First-principles data

crystal  space group  case  functional  theoretical tensile strength [GPa]  critical strain at the ideal tensile strength [%]
HfZr$_{2}$C$_{3}$  Immm, no. 71  along: 0 0 1  r2SCAN  31.8  20